DFT results

gaseous WCl4(NH2)⁻, triplet, anion of: amidotetrachlorotungsten | ωB97X-D3(BJ) | largest Cl–W–N bond angle: 118 degrees
gaseous WCl5(NCMe)⁻, triplet, anion of: (acetonitrile)pentachlorotungsten | ωB97X-D3(BJ) | largest Cl–W–N bond angle: 180 degrees